| formula | space group | system | expt. | functional | result |
|---|---|---|---|---|---|
| Pt (platinum) | I4/mmm, tetragonal | - | Pt (Fm-3m): shear modulus = 62 GPa, Young's modulus = 168 GPa (293 K) | DFT (PBEsol) | mean density of states in a window of roughly ±0.2 eV centred on EF 1.097 states/eV per atom; Fermi velocity averaged over the Fermi surface 6.693 10⁵ m/s; G_VRH 73.87 GPa; polycrystalline Young's modulus (Hill) 203.8 GPa; elastic tensor component C11 308.9 GPa; elastic tensor component C12 292.8 GPa |
| YIn2S3 | P-3m1 | on the lattice of YSc2S3 | - | PET-OMat-S (machine-learned potential) | frequency of the lowest Γ-point optical mode (negative values denote imaginary frequencies) 100.3 cm⁻¹ |
| Lu3ScB8 | P6/mmm, hexagonal | - | - | PET-OMat-S (machine-learned potential) | G_VRH 172.5 GPa; polycrystalline Young's modulus (Hill) 386.4 GPa; elastic tensor component C11 411.1 GPa; elastic tensor component C12 34.67 GPa; elastic tensor component C13 72.39 GPa; elastic tensor component C33 346.1 GPa |
| BiSbS2F2 | Pmn21, orthorhombic | - | - | r2SCAN+D3(BJ) | volume 18.7 Å³/atom |